DFT results

With optB88-vdW//rev-vdW-DF2, we obtain for the reaction Ru(EtCp)2* → Ru(cyclo[C(CHCH3)CHCHCHCH])(EtCp)* + H* on Ru(0001) precovered with 7.5 NH per nm² (in-plane cell area 1.59 nm²) (remark: the same calculation in rev-vdW-DF2 missed its lab check on clean surfaces' barriers; it binds differently on the clean surface) an energy of the transition state less that on the clean surface, both relative to the gas of 0.96 eV.
With optB88-vdW//rev-vdW-DF2, we obtain for the bond-breaking step BH3* → BH2* + H* on chlorine-precovered molybdenum (110), 8.9 Cl nm⁻² (in-plane cell area 1.12 nm²) (remark: the same calculation in rev-vdW-DF2 missed its lab check on clean surfaces' barriers) an energy of the transition state less that on the clean surface, both relative to the gas of 1.78 eV.
With r2SCAN+rVV10//rev-vdW-DF2, we obtain for HCl(ads) → Cl(ads) + H(ads) on Rh(111) with 4.0 Cl atoms per nm² preadsorbed (in-plane cell area 1.01 nm²) (remark: the same calculation in rev-vdW-DF2 missed its lab check on clean surfaces' barriers; the saddle is mainly another motion than the bond's breaking; the slab's lower magnetic state isn't used; the clean surface's value is doubtful) an energy of the transition state less that on the clean surface, both relative to the gas of 0.02 eV.
With rev-vdW-DF2, we obtain for the reaction Ir(MeCp)(cod)* → Ir(cyclo[CCH2CH2CHCHCH2CH2CH])(MeCp)* + H* on Ir(111) precovered with 1.2 (MeCp) per nm² (1.61 nm² cell, cod: 1,5-cyclooctadiene) (remark: this method missed its lab check on clean surfaces' barriers; the barrier may be too high, as the path starts above the reactants' lowest state; it binds differently on the clean surface; the clean surface's value is doubtful) an energy of the transition state less that on the clean surface, both relative to the gas of 0.59 eV.